First-principles data

| compound | space group | method | bulk modulus [GPa] |
|---|---|---|---|
| AlAsS4 | P-42c | r²SCAN | 15 |
| orthorhombic Cu2GaAlTe4 | Pmn2_1 | r²SCAN | 55 |